We ran HSE06 on the (101) surface of Ti4MoIr5 (space group P4/mmm) (8.5 Å film) and found that its theoretical bandgap energy is 0.00 eV.

We ran SOGGA11 on orthorhombic Ni2Co2TaZr7 (space group Cmm2) and found that its theoretical bandgap energy is 0.00 eV.

When the orthorhombic Al2Sr3Si2(010) surface (space group Immm) (9.5 Å slab) is calculated with HSE06, the theoretical bandgap energy is 0.00 eV.

We ran HSE06 on the hexagonal ZnPtSr(10-10) surface (space group P-62m) (6.3 Å slab) and found that its theoretical bandgap energy is 0.00 eV.

When cubic AgSc5S8 (space group F-43m) is calculated with N12, the theoretical bandgap energy is 1.46 eV.

When the monoclinic ReMn3O6(010) surface (space group P21/c) (5.2 Å slab) is calculated with r²SCAN (remark: not the ground state), the theoretical bandgap energy is 0.46 eV.

We ran TASK on the (101) surface of MgSc3Ni2 (space group P4/mmm) (9.1 Å film) and found that its theoretical bandgap energy is 0.00 eV.

We ran LDA on a two-dimensional crystal of trigonal RuI3 (space group P-31m) (2L) and found that its theoretical bandgap energy is 0.00 eV.

We ran HSE06 on YIrSi3 (space group I4mm) and found that its theoretical bandgap energy is 0.00 eV.

We ran HSE12 on the (110) surface of Fr5Br2I3 (space group C2/m) (10.1 Å film) and found that its theoretical bandgap energy is 4.53 eV.

When Sc2Se3 (Fddd) is measured, the band gap is 2.13 eV. We ran r²SCAN0 on Sc2Se3 (space group Pnma) and found that its theoretical bandgap energy is 1.86 eV.

Experiment gives MgTiO3 (R-3) a band gap of 3.7 eV (298 K). We ran HISS on LiNbO3-type MgTiO3 (space group R3c) and found that its theoretical bandgap energy is 5.97 eV.